Calculated properties

When TaBe2 in #227 is calculated with r²SCAN, the DOS at EF with SOC is 0.44 per eV per atom and the E_coh (SOC) is 5.26 eV atom⁻¹.

When Y2ScIrGa3Ge2 in #38 is calculated with r²SCAN, the DOS at EF with SOC is 0.24 per eV per atom.

When Sc3Sb2Se in #71 is calculated with r²SCAN, the DOS at EF with SOC is 0.37 per eV per atom.

We ran r²SCAN on Ba2Au5Ga2 in #123 and found that its DOS at EF with SOC is 0.31 per eV per atom.

We ran r²SCAN on Li6MgSn2 in #58 and found that its DOS at EF with SOC is 0.12 per eV per atom.

We ran r²SCAN on Na2AcOsO6 in #14 and found that its DOS at EF with SOC is 0.35 per eV per atom.

We ran r²SCAN on Ti2Co2Ir2ZnGa in #115 and found that its DOS at EF with SOC is 0.31 per eV per atom.

We ran r2SCAN+rVV10 on In10IrS10 in #55 and found that its DOS at EF with SOC is 0.05 per eV per atom.

We ran r²SCAN on HfMn2Ge2 in #139 and found that its DOS at EF with SOC is 0.43 per eV per atom.

We ran r²SCAN on Sc8MgHf2 in C2/m and found that its DOS at EF with SOC is 1.04 per eV per atom and its E_coh (SOC) is 4.11 eV atom⁻¹.

When CaPdPb in P-62m is calculated with r²SCAN, the DOS at EF with SOC is 0.41 per eV per atom.

When SrMg2Au3 in #63 is calculated with r²SCAN, the DOS at EF with SOC is 0.40 per eV per atom.